| Crystal | Space group | Functional | Mean linear thermal expansion coefficient from 300 to 1200 K by molecular dynamics with a DFT-corrected potential [×10⁻⁶ K⁻¹] |
|---|---|---|---|
| calcite-type VBO3 | R-3c | PET-OMat corrected by r2SCAN, by classical dynamics | 9.0 |